monoclinic Sc2In3AlN6 (Pm)
functional: r²SCAN
formation energy: -0.86 eV per atom

monoclinic In8Te3Se3S2 (Pm)
functional: PBE+D3(BJ)
formation energy: -0.40 eV per atom

rhombohedral NaGaTe2 (R3m)
functional: rev-vdW-DF2
formation energy: -0.29 eV per atom

tetragonal GaBP2 (P-4m2)
functional: r²SCAN+D3(BJ)
formation energy: -0.26 eV per atom

monoclinic K3GaP2 (C2/c)
functional: GGA-PBE
formation energy: -0.39 eV per atom

monoclinic La2ScYO6 (P2_1/c)
functional: GGA-PBE
remark: doubtful: it includes the strain energy of another functional's geometry
formation energy: -3.51 eV per atom

orthorhombic Ag2TaNbS6 (Pmc2_1)
functional: GGA-PBE
formation energy: -0.63 eV per atom

trigonal CSi5 (P3m1)
functional: GGA-PBE
formation energy: 0.27 eV per atom